Computed values

germanium, H interstitial (Hᵢ), at the measured lattice, charge 0, spin 1/2, about D3d symmetry, nucleus: Ge with 4 Ge at 2.45 Å, 9.24 Å from the atom with the most spin, mean of 6 alike | r2SCAN on HSE06 geometries (remark: this charge is never the stable one; probably depends on the cell's size; the isotropic part lacks core polarization) | isotropic component of the germanium-73 hyperfine tensor: -4.64 MHz | ⁷³Ge axial hyperfine parameter b (defined by A∥ = a + 2b): -0.03 MHz